Within r2SCAN+rVV10, the (100) surface of CoNi2Si6 (Immm) (3.8 Å film) is found to have a surface energy of 1.8 J/m2. Within DFT-PBEsol, the (001) surface of PdSb₂ (C2/c) (9.0 Å film) is found to have a surface energy of 0.8 J/m2.